Computed values

Q: What does LDA give for Sn4SSe2Te in Pm?
A: The hole effective mass mh* harmonically averaged over directions is 0.213 m₀.

Task: estimate the PBE result for Sc2InN3 in I4/mmm.
Answer: formation enthalpy -1.19 eV per atom

Task: estimate the PBE result for InAl2P3 in Imm2.
Answer: computed energy band gap 1.58 eV

Q: What does SevenNet-0 (machine-learned potential) give for GeSi4C4Sn in P3m1 (ε_biax = +0.8% in the (11-20) plane)?
A: The strain energy per atom is 1.400 meV atom⁻¹ and the half-trace of the in-plane stress tensor (compression negative) is 2.085 GPa.

Q: What does PBEsol give for CdZnO2 in Cm (started as Cm (form 1))?
A: The computed energy band gap is 0.00 eV.

Task: estimate the PET-OMAD-S (machine-learned potential) result for ScGaO3 in R32 (pressurized to 4 GPa).
Answer: atomic volume 10.4 Å3/atom

Task: estimate the PET-OMat-S (machine-learned potential) result for W2AlN in P6_3/mmc.
Answer: formation enthalpy -0.09 eV per atom

Task: estimate the PBEsol result for K6ZnS4 in P6_3mc (+1.5% strain along [11-20], no Poisson relaxation).
Answer: computed energy band gap 1.99 eV